Calculated properties

Sc2GeO5 (C2/c) | DFT (r2SCAN) | effective mass of the electron polaron: 2.4 m0
PtAuZn6 (R-3m, rhombohedral), Au-197 Mossbauer data | DFT (r2SCAN) | quadrupolar splitting for Au: 0.09 mm/s | V_zz at the Au nucleus: 0.82 ×10²¹ V/m² | EFG asymmetry (Au): 0.00
KGdMnTe3 (Cmcm, orthorhombic) | DFT (r2SCAN) | antiferromagnetic ordering temperature: 78 K | magnetic ordering temperature in the mean-field approximation: 174 K | total magnon bandwidth W_mag: 22 meV
Na6CrCl8 (I4/mmm) | r²SCAN with spin–orbit coupling | orbital moment of Cr for a-axis magnetisation: -0.008 μB
VCrCo2 (P4/mmm, tetragonal) | DFT (r2SCAN) | spin-wave exchange stiffness D: 533 meV Å² | exchange stiffness constant A_ex: 22 pJ/m
La2Au2Sb (P4/mbm) | r²SCAN+rVV10 | Au NQCC (absolute value): 164 MHz | highest zero-field quadrupole resonance frequency of the Au nuclei: 89.6 MHz
amorphous GeO2, interstitial C, mean over sites | hybrid DFT (HSE06) (remark: this method failed its lab check; a learned potential made the glass) | (2+/0) level relative to the valence band maximum: 2.91 eV | (2+/0) level's depth below the conduction band minimum: 2.31 eV
BaMg5Sb4 (P-3m1) | HSE06 with spin–orbit coupling | intrinsic Seebeck coefficient at room temperature: -87 μV/K